formula & case & method & result \\
\hline
gaseous SiCl2(OSiH3) & name: dichloro(siloxo)silicon & ωB97X-D3(BJ) & zero-point energy 0.927 eV; lowest harmonic wavenumber 20 cm-1; highest harmonic wavenumber 2283 cm-1 \\
gaseous (SiMe2O)3⁺ & doublet, cation of: hexamethylcyclotrisiloxane & ωB97X-D3(BJ) & zero-point energy 6.469 eV \\
gaseous Ta(iPr)Cl4⁻ & doublet, anion of: tetrachloro(isopropyl)tantalum & ωB97X-D3(BJ) & zero-point energy 2.652 eV \\
gaseous GaF3(OMe2) & name: (dimethyl ether)trifluorogallium & ωB97X-D3(BJ) & zero-point energy 2.430 eV \\